r2SCAN+U fit to orders predicts that Cr2V2O7 (P-1) has a magnon bandwidth from energy mapping of 156 meV, a θCW (fit to energies of magnetic configurations) of 96 K, a Curie temperature TC in the mean-field approximation (energy-mapping method) of 211 K and a Dsw (energy-mapping method) of 73 meV Å².